Calculated properties

We ran PBEsol on SrSn2Bi2As4 (#164) and found that its formation energy per atom is -0.30 eV/atom.
We ran r²SCAN on NbIn5Al (P-1) and found that its theoretical electronic band gap is 0.00 eV.
We ran r²SCAN on Rb5ZnGeBr3 (#51) and found that its ρ is 3.22 g/cm^3, its decomposition energy (negative if stable) is 55 meV per atom and its cohesive energy is 2.52 eV/atom.
We ran r2SCAN+rVV10 on BiSc2F3 (Cmcm) and found that its formation energy per atom is -2.99 eV/atom.
When AgPtAuO2 (P2/m) is calculated with r²SCAN, the formation energy per atom is -0.37 eV/atom.
When NdFeTe3 (#26) is calculated with r2SCAN+rVV10 (remark: 4f moments left out), the maximum atomic magnetic moment μ_max is 3.25 Bohr magnetons, the magnetization is 0.00 T, the magnitude of the spin polarisation P at the Fermi energy is 0.00 % and the energy gain of the FM state over the most stable alternative spin configuration is -162 meV per magnetic atom.
We ran r2SCAN+rVV10 on Bi2AlO5 (P1) and found that its formation energy per atom is -1.87 eV/atom.
We ran r²SCAN on La2AlO4 (I4/mmm) and found that its ρ is 6.86 g/cm^3, its decomposition energy (negative if stable) is 54 meV per atom, its cohesive energy is 6.70 eV/atom and its density of states at the Fermi energy is 0.14 per eV per atom.